Calculated properties

[r2SCAN+rVV10] adsorbate-free Mo(110), reaction Ti(NMe2)4 → Ti(NMe2)3* + NMe2* (dissociative adsorption), surface cell area 1.12 nm²: TS bond length of the Ti–N bond that is cleaved = 2.61 Å, minimum possible magnitude of the imaginary frequency at the saddle point = 70 cm^-1
[r2SCAN ΔSCF on r2SCAN+rVV10 geometries] pristine C54 TiSi2(001), N atom (in C2H6N; bonded to 2 C, and to Si of the surface) of reacted Sn(NMe2)4 (split into C2H6NSn (on Si and Ti), 2 × C2H6N (on Ti) and C2H6N (on Si)), surface coverage 0.64 nm⁻² (remark: not checked against measurements; the thin slab distorts; the surface is metastable, as it has a lower form; other products may be lower): vacuum-referenced N 1s binding-energy shift (using the adsorbate-free surface work function) relative to N bonded to 2 C and Sn in gaseous Sn(NMe2)4 = -1.11 eV, initial-state effect on the N 1s XPS shift from N bound to 2 C and Sn in the free Sn(NMe2)4 molecule, vacuum-referenced by adding the adsorbate-free surface's work function = 0.66 eV, final-state (screening) part of the N 1s shift (relative to N bonded to 2 C and Sn in gaseous Sn(NMe2)4, after adding the adsorbate-free surface's work function) = -1.77 eV
[PBE0-D3(BJ)//ωB97X-D3(BJ)] gaseous TaF4(OH), name: tetrafluoro(hydroxo)tantalum (remark: not checked against measurements): ionization energy without geometry relaxation = 13.46 eV, adiabatic ionization energy (AIE) = 11.43 eV, VEA = 0.41 eV, AEA = 0.89 eV, vertical detachment energy of the anion = 2.13 eV
[r2SCAN ΔSCF on r2SCAN+rVV10 geometries] bare amorphous InGaZnO4, O atom (in HO2; bonded to H and O, and to Zn of the surface) of reacted H2O2 (split into HO2 (on Zn) and H (on O)), coverage 0.86 per nm² (remark: its lab check passed, but had no case like this; one small patch, and a learned potential made the glass; other products may be lower): initial-state part of BE(O 1s) − BE(substrate O 1s) = 2.76 eV
[r2SCAN with semicore states] In-Ga-Zn oxide (amorphous, 5:1:6 metal atomic ratio), O atom (bonded to 1 In and 2 Zn at 2.00 to 2.05 Å), defect-free, melt-quenched sample 4 (remark: such values missed their lab check; a learned potential made the glass): C_Q(¹⁷O) = -4.00 MHz
[r2SCAN] orthorhombic platinum monosilicide in Pnma, slip along [001] on the (010) plane, glide-plane interlayer distance 1.80 Å, b the shortest and c the longest cell axis (remark: not checked against measurements): γus (normal relaxation only) = 1620 mJ/m², fraction of the full slip at which the generalized stacking fault energy peaks, relaxed only along the normal = 0.25, ideal shear strength (atoms relaxed only normal to the slip plane) = 18.84 GPa
[r2SCAN] In-Ga-Zn oxide (amorphous, 5:1:3 metal atomic ratio), In atom (bonded to 6 O; 2.69 Å from the defect) (the lower in coupling of 2 such) at interstitial H (charge +1; as a hydroxyl; nearest metals Zn at 2.2 Å, Ga at 2.5 Å, In at 2.7 Å, In at 2.7 Å and In at 2.7 Å) (remark: such values missed their lab check, which had only other elements; a learned potential made the glass; the structure isn't a minimum in HSE06; the sign means little, as η is near 1): C_Q(¹¹⁵In) = 95 MHz, asymmetry parameter of the nuclear quadrupole interaction = 1
[r2SCAN+rVV10] non-crystalline Ta2O5 with 4.7 surface OH groups per square nanometer, reaction O-[C4H12NSi]* + MoCl5 → O-MoCl4* + [C4H12NSi]Cl at a full inhibitor layer of bis(dimethylamino)dimethylsilane (bound by SiMe2(NMe2)2 + H* → SiC4H12N* + C2H7N; 3.1 per nm²), less one molecule per cell,, 1.27 nm² surface unit cell (remark: not checked against measurements; one patch of a glass that a learned potential made; other bonds change too; the slab has a lower form): reaction energy with the products still adsorbed, referenced to the separated reactants = -0.37 eV, ΔE_rxn (separated reactants → separated products) = -0.65 eV